Computed values

Formula, System, Functional, Remark, +2/+1 CTL referenced to the VBM of amorphous In2O3 [eV]
O vacancy near the amorphous HfO2/amorphous In2O3 interface, "3.7 Å into the amorphous In2O3 from interface 1, at a site bonded to 3 In", TASK, one site in one model; a metastable level in HSE06; the glass itself may hold the carrier; a lower structure may be missing; the same calculation in HSE06 missed its lab check, 1.86